DFT results

NbAu2Ag in Cm, neutral Nb vacancy, 36-atom cell, from the pure elements by PET-MAD-S 1.6 (machine-learned potential) -> ΔEf 1.34 eV
Zr6CoSn2 in No. 189, neutral zirconium-on-tin antisite, 27-atom cell, μi = μi(pure element) by DFT-PBEsol -> ΔEf 1.82 eV
Ba3As2O8 in No. 166, hydrogen incorporated on the oxygen sublattice (2-fold site), 1 of 16 replaced by DFT-PBEsol -> computed largest Eg near the Fermi energy 1.930 eV, computed energy of the lowest unoccupied state relative to the highest occupied state 0.517 eV
MnBi2S4 in C2/m by DFT (LDA) (remark: not the ground state) -> largest on-site spin moment 4.428 μ_B